At the DFT (PBEsol) level, SrAuSi3 in #107 (+0.75% (001) biaxial strain) shows a lowest q = 0 optical phonon frequency ν_opt (minus sign if imaginary) of 102.5 cm^-1.